First-principles data

formula	symmetry	functional	remark	electron band mass [mₑ]
Sn2Pb3SeTe4	R3m, No. 160	r2SCAN+rVV10	doubtful	0.13
Na2GeCl4	Cmmm, No. 65	TM	doubtful	0.69